Simulation summary

1. L10 PtHg(110), 16.8 Å film: GGA-PBEsol (remark: doubtful) mean density of states in a window of roughly ±0.2 eV centred on EF 0.340 states/eV per atom
2. Hf3Co4Ge2Si2 (C2/m, no. 12), yttrium-for-hafnium substitution (6-fold site), 1 in 9: r²SCAN mean density of states in a window of roughly ±0.4 eV centred on EF 0.603 states/eV per atom